Relaxed structures from a DFT study of Ga on Si's site next to a vacancy of Si in SiGe (F-43m); an ordered alloy

They can include metastable forms, forms that only their symmetry keeps from distorting, and reference structures, such as a clean host or a free molecule. Many lattices were held, and may come from another functional. Learned potentials proposed many of the starting structures, and made any amorphous part.

A supercell with the defect (1 Ga, 108 Ge and 106 Si atoms, net moment 1 μB), relaxed in HSE06:
215
Lattice="-0.0001 0 -16.6403 16.6402 0 0.0001 0 -16.6402 0" pbc="T T T"
Ge 11.109 -16.602 -16.617
Ge 13.875 -13.86 -16.638
Ge 0.015 -11.096 -16.635
Ge 11.097 -11.096 -16.637
Ge 8.339 -8.328 -16.63
Ge 13.876 -8.346 -16.614
Ge 0.01 -5.539 -16.627
Si 7.09 -4.134 -15.404
Si 1.39 -15.263 -15.256
Si 6.94 -15.254 -15.261
Si 4.161 -12.484 -15.256
Si 9.708 -12.478 -15.251
Si 1.398 -9.698 -15.253
Si 6.936 -9.708 -15.253
Si 4.179 -6.918 -15.256
Si 9.735 -6.935 -15.26
Si 15.259 -6.934 -15.25
Si 12.464 -4.176 -15.276
Si 4.179 -1.392 -15.267
Si 9.728 -1.403 -15.307
Si 15.243 -1.393 -15.258
Si 12.496 -15.228 -15.235
Si 15.266 -12.479 -15.249
Si 12.488 -9.724 -15.239
Si 1.397 -4.158 -15.247
Ge 5.632 -2.781 -13.952
Ge 0.006 -13.873 -13.866
Ge 5.549 -13.87 -13.869
Ge 11.095 -13.859 -13.859
Ge 2.777 -11.092 -13.868
Ge 8.322 -11.093 -13.866
Ge 13.876 -11.103 -13.855
Ge 0.008 -8.317 -13.862
Ge 5.554 -8.315 -13.872
Ge 11.106 -8.335 -13.859
Ge 13.865 -5.553 -13.869
Ge 2.788 -5.541 -13.868
Ge 8.344 -5.536 -13.903
Ge 11.098 -2.774 -13.887
Ge 16.638 -2.774 -13.87
Ge 2.782 -0.009 -13.872
Ge 8.325 -0.02 -13.898
Ge 13.87 0 -13.866
Si 4.163 -15.257 -12.484
Si 9.714 -15.268 -12.495
Si 15.259 -15.257 -12.475
Si 1.39 -12.479 -12.48
Si 6.937 -12.483 -12.482
Si 12.485 -12.481 -12.469
Si 4.165 -9.703 -12.483
Si 9.708 -9.713 -12.474
Si 15.259 -9.703 -12.475
Si 1.396 -6.927 -12.479
Si 6.943 -6.915 -12.504
Si 12.482 -6.934 -12.477
Si 4.207 -4.153 -12.528
Si 9.715 -4.156 -12.492
Si 15.254 -4.158 -12.479
Si 1.389 -1.389 -12.485
Si 6.947 -1.393 -12.501
Si 12.481 -1.389 -12.485
Ge 2.775 -13.868 -11.096
Ge 8.321 -13.878 -11.102
Ge 13.868 -13.87 -11.089
Ge 0.002 -11.094 -11.091
Ge 5.549 -11.092 -11.097
Ge 11.096 -11.101 -11.085
Ge 2.775 -8.32 -11.094
Ge 8.324 -8.306 -11.109
Ge 13.87 -8.318 -11.087
Ge 0.002 -5.548 -11.09
Ge 5.551 -5.542 -11.112
Ge 11.095 -5.542 -11.095
Ge 2.794 -2.775 -11.118
Ge 8.326 -2.773 -11.102
Ge 13.865 -2.774 -11.093
Ge 0.001 -0.006 -11.09
Ge 5.552 -0.007 -11.106
Ge 11.094 -0.006 -11.095
Si 1.385 -15.253 -9.707
Si 6.936 -15.26 -9.713
Si 12.478 -15.256 -9.706
Si 4.162 -12.478 -9.709
Si 9.709 -12.493 -9.701
Si 15.254 -12.48 -9.703
Si 1.387 -9.703 -9.704
Si 6.937 -9.694 -9.719
Si 12.482 -9.71 -9.706
Si 4.161 -6.924 -9.715
Si 9.707 -6.928 -9.71
Si 15.251 -6.924 -9.696
Si 1.391 -4.153 -9.709
Si 6.927 -4.156 -9.722
Si 12.479 -4.158 -9.701
Si 4.16 -1.386 -9.715
Si 9.709 -1.392 -9.705
Si 15.248 -1.388 -9.699
Ge 5.546 -13.87 -8.327
Ge 11.091 -13.884 -8.306
Ge 16.637 -13.868 -8.318
Ge 2.771 -11.093 -8.321
Ge 8.316 -11.086 -8.33
Ge 13.866 -11.094 -8.315
Ge 5.542 -8.316 -8.329
Ge 11.096 -8.319 -8.327
Ge 16.638 -8.319 -8.316
Ge 2.771 -5.549 -8.32
Ge 8.31 -5.534 -8.337
Ge 13.861 -5.539 -8.303
Ge 5.546 -2.77 -8.326
Ge 11.091 -2.775 -8.31
Ge 16.621 -2.78 -8.303
Ge 2.768 -0.003 -8.325
Ge 8.32 -0.003 -8.321
Ge 13.855 0 -8.315
Si 4.153 -15.252 -6.94
Si 9.701 -15.274 -6.912
Si 15.249 -15.258 -6.929
Si 1.383 -12.478 -6.932
Si 6.932 -12.473 -6.946
Si 12.479 -12.486 -6.93
Si 4.158 -9.699 -6.936
Si 9.715 -9.704 -6.936
Si 15.248 -9.701 -6.925
Si 1.375 -6.922 -6.927
Si 6.937 -6.926 -6.941
Si 12.465 -6.932 -6.932
Si 9.692 -4.171 -6.938
Si 4.158 -4.148 -6.934
Si 15.204 -4.14 -6.885
Si 1.375 -1.385 -6.932
Si 6.929 -1.383 -6.937
Si 12.478 -1.389 -6.916
Ge 5.542 -16.634 -5.554
Ge 8.317 -13.854 -5.558
Ge 5.536 -11.098 -5.555
Ge 5.542 -5.558 -5.551
Ge 11.072 -5.548 -5.56
Ge 2.768 -13.866 -5.548
Ge 13.862 -13.875 -5.541
Ge 11.096 -11.093 -5.546
Ge 16.636 -11.093 -5.545
Ge 2.766 -8.317 -5.549
Ge 8.291 -8.334 -5.549
Ge 13.862 -8.305 -5.54
Ge 16.617 -5.54 -5.536
Ge 2.764 -2.77 -5.546
Ge 8.331 -2.754 -5.55
Ge 13.787 -2.763 -5.469
Ge 11.085 -0.031 -5.512
Ge 16.633 0.001 -5.535
Si 1.384 -15.253 -4.157
Si 12.47 -15.264 -4.151
Si 6.908 -15.216 -4.181
Si 4.149 -12.473 -4.162
Si 9.707 -12.479 -4.163
Si 15.251 -12.486 -4.157
Si 1.384 -9.705 -4.156
Si 6.929 -9.72 -4.159
Si 12.486 -9.709 -4.161
Si 9.74 -6.952 -4.178
Si 4.156 -6.927 -4.155
Si 1.376 -4.156 -4.158
Si 6.936 -4.125 -4.163
Si 4.154 -1.379 -4.168
Si 15.235 -1.39 -4.158
Si 15.244 -6.927 -4.136
Si 9.675 -1.4 -4.081
Ga 12.341 -4.182 -4.011
Ge 8.27 -5.616 -2.855
Ge 8.283 -16.586 -2.798
Ge 5.534 -13.851 -2.776
Ge 11.092 -13.864 -2.771
Ge 16.626 -13.883 -2.771
Ge 2.768 -11.091 -2.775
Ge 8.323 -11.096 -2.771
Ge 13.871 -11.094 -2.771
Ge 0 -8.319 -2.772
Ge 5.549 -8.322 -2.79
Ge 11.113 -8.324 -2.761
Ge 2.768 -5.538 -2.772
Ge 5.545 -2.751 -2.772
Ge 16.623 -2.777 -2.767
Ge 2.77 -0.001 -2.773
Ge 13.821 -0.041 -2.766
Ge 13.864 -5.559 -2.732
Ge 10.758 -2.873 -2.486
Si 4.171 -15.263 -1.394
Si 15.228 -15.279 -1.381
Si 9.703 -15.248 -1.387
Si 1.387 -12.493 -1.384
Si 6.932 -12.477 -1.387
Si 12.483 -12.48 -1.386
Si 4.162 -9.703 -1.379
Si 9.714 -9.709 -1.389
Si 15.264 -9.714 -1.384
Si 12.505 -6.951 -1.36
Si 1.386 -6.928 -1.384
Si 6.949 -6.934 -1.362
Si 4.167 -4.154 -1.394
Si 15.253 -4.175 -1.37
Si 1.382 -1.392 -1.39
Si 6.976 -1.383 -1.408
Si 12.388 -1.427 -1.364
Ge 8.579 -2.812 -0.288
Ge 2.781 -13.88 -0.001
Ge 8.322 -13.859 -0.001
Ge 5.549 -11.093 0.001
Ge 2.785 -8.305 -0.001
Ge 5.571 -5.523 -0.007
Ge 11.07 -5.549 -0.048
Ge 2.776 -2.772 -0.003
Ge 13.846 -2.778 -0.008
Ge 5.567 -0.01 -0.005
Ge 16.635 -0.009 0
